crystal; system; functional; remark; result
freestanding Hf0.5Zr0.5O2 membrane with (001) faces and 6 cation layers, derived from the polar oIII polymorph (Pca2_1); polar axis ∥ c, Hf–Zr alternating planes, 1×2 cell, 2(OH⁻ on +P face + H⁺ on −P face), 2 Lu on Hf and 1 V_O per 53 Å² cell, dopants away from both surfaces in the middle layers; r2SCAN on r2SCAN+rVV10 geometries; "not checked against measurements; includes a rearrangement of a face"; E_sol(Lu), bixbyite Lu2O3 consumed, monoclinic HfO2 released -0.060 eV per Lu
vacuum-separated ZrO2 (001) slab containing 6 cation layers and constructed from the monoclinic structure (space group P21/c); 2×1 cell with bare faces: 2 Lu substituted for Zr, 1 V_O, 54 Å² cell, dopant layer = 2nd cation layer from the surface; LDA on r2SCAN+rVV10 geometries; "not checked against measurements; includes a move of the O vacancy to the surface"; "E_sol(Lu), bixbyite Lu2O3 consumed, monoclinic ZrO2 released 0.048 eV per Lu; change in vacuum-level discontinuity on dopant incorporation (surface near the dopants minus remote surface) -1.31 eV"